Computed values

According to DFT (LDA), Ce1 Na1 S2 (space group R-3m) (on the lattice of NaCeSe2) has a net moment of 0.25 μB/atom. At the DFT-HSE06 level, K3Na6As2P (space group Immm) (-1.5% biaxial strain in the (010) plane) shows a longest distance from K to its first shell of neighbours of 3.174 Å and a strain normal to the (010) plane of 1.212 %. According to HISS, D022 VAl3 has a volume of 14.2 Å³/atom. At the DFT-r2SCAN level, Li2 Mn1 Se4 Sn1 (space group I-4) (-1.5% biaxial strain in the (001) plane) shows a volume of 25.2 Å³/atom. According to DFT (LDA), Sb2 Se2 Te1 (space group R3m) (+2.4% uniaxial strain along [1-100]) has a lowest optical phonon at the zone centre (negative if imaginary) of 52.52 cm⁻¹. According to DFT-r2SCAN, CaGaAlS4 (space group Cmcm) has a lattice constant a of 7.548 Å, a lattice constant b of 11.31 Å, a lattice constant c of 7.468 Å, a density of 2.760 g/cm³, a mean distance to the nearest neighbour of 2.342 Å and a mean distance from S to its 2 nearest neighbours of 2.280 Å. At the DFT-r2SCAN level, Ba2 Ca1 Nb1 O9 Sr1 Ta1 (space group P3m1) (remark: doubtful) shows a mean electron mass of 0.98 m_e. According to DFT-PBEsol, Co3 Ni1 (space group Pm-3m) has a net moment of 1.39 μB/atom. According to DFT-r2SCAN, Co1 Nb10 Rh1 (space group C2/m) (-3% biaxial strain in the (100) plane) (remark: without LO-TO splitting) has a top optical phonon of 259 cm-1. At the DFT-r2SCAN level, Au1 Cd1 Ni2 (space group P4/mmm) (remark: without LO-TO splitting) shows a top optical phonon of 224 cm-1. According to HSE12, Cd1 Hg1 Se1 Te1 (space group R3m) (+3% biaxial strain in the (0001) plane) has a volume of 33.2 Å³/atom. At the vdW-DF-cx level, TiCr5Ga2 (space group P-4m2) shows a density of states within about 0.2 eV of the Fermi level of 0.809 states/eV per atom. At the DFT-r2SCAN level, L12 TaRh3 (space group Pm-3m) (+2.25% shear strain between [110] and [001]) shows a density of states within about 0.2 eV of the Fermi level of 0.488 states/eV per atom, a mean Fermi velocity of 5.588 10⁵ m/s, an energy relative to the unstrained cell of 4.700 meV/atom and a shear stress of 4.639 GPa. At the DFT-r2SCAN level, C4 Ge3 Ti1 (space group R3m) shows a theoretical band gap of 1.13 eV. At the rVV10 level, YCoH6 (space group R-3m) shows a mean electron mass of 0.71 m_e. At the PBEsol+DMFT level, Co1 Pt1 Si2 Sr2 (space group P-4m2) shows a largest lasting moment of a d shell in the paramagnet of 0.259 μB, a largest instantaneous moment of a d shell of 1.391 μB and a mass enhancement of the quasiparticles of 1.224.